reaction MoH2Cp2* + H* → MoH2(Cp)* + CpH* on Mo/N-terminated β-Mo2N(001) by harmonic transition-state theory on rev-vdW-DF2 (remark: this method missed its lab check on barriers; the saddle is only one stage's, and another may be higher; DFT didn't follow the whole path) -> log10 k_fwd (s⁻¹ per site, unit coverages) at 200 °C -3.2, log10 k_fwd (s⁻¹ per site, unit coverages) at 300 °C -0.3, log10 k_fwd (s⁻¹ per site, unit coverages) at 400 °C 1.7, log10(k_rev/s⁻¹) at 300 °C, per site at unit coverages -2.8
reaction Ti(N(CH3)2)Cl* → Ti(N(CH3)2)* + Cl* on N/Ti-terminated TiN(100) by harmonic transition-state theory on rev-vdW-DF2 (remark: this method missed its lab check on barriers) -> log10 k_f(200 °C) in s⁻¹ -4.2, log10 k_f(300 °C) in s⁻¹ -1.2, log10 k_f(400 °C) in s⁻¹ 0.9, log10(k_rev/s⁻¹) at 300 °C, per site at unit coverages 12.3
Rh(C2H4)2* dissociation into Rh(C2H4)* and C2H4* on Rh(211) by harmonic transition-state theory on rev-vdW-DF2 (remark: this method missed its lab check on barriers; a pose with a barely broken bond is lower; the barrier may be too low, as DFT didn't follow the whole path; an earlier saddle may be higher) -> log10 k_f(200 °C) in s⁻¹ 8.5, log10 k_f(300 °C) in s⁻¹ 9.2, log10 k_f(400 °C) in s⁻¹ 9.7
surface reaction CH3NH2_ads → CH3_ads + NH2_ads on TaSi2(10-12), Si termination by harmonic transition-state theory on optB88-vdW//rev-vdW-DF2 (remark: the same calculation in rev-vdW-DF2 missed its lab check on barriers) -> log10 k_f(200 °C) in s⁻¹ -1.5, log10 k_f(300 °C) in s⁻¹ 1.4, log10 k_f(400 °C) in s⁻¹ 3.4, log10(k_rev/s⁻¹) at 300 °C, per site at unit coverages -9.4, log₁₀ of the surface reaction probability per collision from the gas phase at 300 °C -7.1